DFT results

Crystal & Symmetry & Case & Theory & Remark & Result \\
\hline
BaInAlTe4 & P4/nbm & (101) surface, 8.1 Å film & HISS+SOC & - & electron affinity 3.68 eV \\
Al$_{3}$Ta$_{5}$ & Fmmm & Hf-on-Ta substitution (14-fold site), 1-in-20 replacement & HSE03 & - & density of states within about 0.4 eV of the Fermi level 0.424 states/eV per atom \\
Ga3PSb2 & P3m1 & Ge substituting for Ga (next to 1 P and 3 Sb), 16.7% Ge & DFT (LDA) & - & density of states within about 0.4 eV of the Fermi level 0.230 states/eV per atom \\
Ag$_{2}$MgGeSe$_{4}$ & C2 & - & DFT-HSE06 & - & hole mass (harmonic mean over directions) 0.424 m_e; median energy of the optical transitions 5.667 eV \\
In$_{2}$AgNaTe$_{4}$ & I-42m & - & DFT-r2SCAN & - & volume 36.0 Å³ per atom \\
Pb$_{2}$BeMgP$_{4}$ & I-4 & - & DFT-HSE06 & - & shear modulus (Hill average) 35.57 GPa; Young's modulus (Hill average) 90.04 GPa; elastic constant C11 91.76 GPa; elastic constant C12 48.99 GPa; elastic constant C13 47.69 GPa; elastic constant C33 105.0 GPa \\
ZrRh5Al4 & P4/mmm & (110) surface, 8.4 Å film & vdW-DF3-opt1 & doubtful: it includes the strain energy of another functional's geometry & surface energy 2.17 J/m² \\
cubic CdO2 & Pa-3 & - & DFT-HSE06 & - & formation energy -0.56 eV per atom \\
V4Pt5Au & P4/mmm & - & DFT-PBEsol & - & elastic constant C33 385.7 GPa; elastic constant C44 96.77 GPa; Poisson's ratio (Hill average) 0.311; longitudinal speed of sound in a polycrystal 4.980 km/s; transverse speed of sound in a polycrystal 2.608 km/s; elastic Debye temperature 358.4 K \\
PdP$_{2}$S$_{6}$ & C2 & - & v2-sregTM & - & computed band gap 0.76 eV \\
InAl2BN4 & P-42m & neutral Al vacancy, 64-atom cell & DFT-PBEsol & - & net spin moment of the cell 3 μB; largest spin moment on one atom 0.345 μB \\
RuV$_{7}$ & Im-3m & Nb-on-vanadium substitution (next to 8 V), 1-in-28 replacement & DFT-HSE06 & - & density of states within about 0.4 eV of the Fermi level 0.991 states/eV per atom \\
Ca2Pt3InGa4 & P-4m2 & neutral Ca-on-Ga antisite (site 2 of 3), 30-atom cell, from the pure elements & DFT-HSE06 & doubtful: it includes the strain energy of another functional's geometry & formation energy 0.97 eV \\
Fe$_{8}$TaZrHf$_{2}$ & P3m1 & neutral missing Hf atom (next to 12 Fe, 3 Hf and 1 Ta), supercell size: 36 atoms & DFT-r2SCAN & - & density of states within about 0.4 eV of the Fermi level 0.628 states/eV per atom; spin polarisation near the Fermi level -7.21 %; net spin moment of the cell 44.25 μB; largest spin moment on one atom 2.574 μB \\
ordered Hf$_{0.5}$Zr$_{0.5}$Ga & Cc & Si-on-Ga substitution (next to 2 Ga, 3 Hf and 4 Zr), 1-in-16 replacement & DFT-PBEsol & - & substitution energy -0.78 eV \\
Al$_{2}$Ga$_{5}$Sb$_{7}$ & Cm & Ge-on-Ga substitution (site 5 of 5), 1-in-15 replacement & DFT-HSE06 & doubtful: it includes the strain energy of another functional's geometry & substitution energy 1.46 eV \\
Hf5MnFe4 & P4/mmm & - & MACE-MPA-0 (machine-learned potential) & without LO-TO splitting & highest zone-center phonon frequency 258 cm⁻¹ \\
Au$_{3}$RhCa$_{4}$ & R-3m & neutral missing Au atom (8-fold site), 32 atoms per supercell, pure elements as reference & DFT-PBEsol & doubtful & formation energy 1.12 eV \\
Zr2VAuN & P4/mmm & - & DFT-HSE06 & - & elastic constant C33 413.2 GPa; elastic constant C44 68.94 GPa; Poisson's ratio (Hill average) 0.288 \\
Al$_{3}$Au$_{2}$NiZrSc$_{2}$ & Amm2 & (010)-oriented surface, 6.2-Å-thick slab & PET-OMat-S (machine-learned potential) & - & surface energy 1.42 J/m² \\
monteponite (CdO) & - & - & MS-B86bl & doubtful: the average over energy may be far from the value at the Fermi level itself, and can even change the other way & density of states within about 0.4 eV of the Fermi level 0.273 states/eV per atom \\
Bi$_{3}$Ca$_{5}$O & Fmmm & W-on-Bi substitution (9-fold site), 1-in-12 replacement & DFT-r2SCAN & - & substitution energy 7.48 eV \\
InRu$_{4}$Sc$_{5}$ & P4/mmm & (101)-oriented surface, 12.6-Å-thick slab & DFT-HSE06 & - & computed band gap 0.00 eV \\
BaMgInGa3 & P3m1 & - & DFT-HSE06 & - & density of states within about 0.4 eV of the Fermi level 0.406 states/eV per atom \\